With r²SCAN+rVV10 with PBEsol's Born charges and ε∞, we obtain for (Y, Li) co-doped anatase TiO2 (1 Y_Ti + 1 Li_i in 8 f.u.) (lowest in energy of the arrangements tried, relaxed to σij = 0, P1 space group, ideal anatase frame with a ≤ b, one domain, fixed-strain response at 0 K) (remark: this method missed its lab check; functionals give different space groups; the cell is polar, so this may be a frozen ferroelectric's response) a min. principal dielectric constant (static) of 20.9, an intermediate principal static dielectric constant of 37.4 and a maximum static dielectric eigenvalue ε_max of 77.4. With r²SCAN+rVV10 with PBEsol's Born charges and ε∞, we obtain for a superlattice of alternating (001) layers of perovskite SrTiO3 and BaTiO3 (2 and 2 cation planes in turn, stress-free, space group Cm, pseudocubic axes a ≤ b, single domain at 0 K and fixed strain) (remark: this method missed its lab check; functionals disagree over twofold along one direction; the cell is polar, so this may be a frozen ferroelectric's response; omits the quantum motion that keeps real SrTiO3 non-polar) a min. principal dielectric constant (static) of 52.9, an intermediate principal static dielectric constant of 113 and a maximum static dielectric eigenvalue ε_max of 147.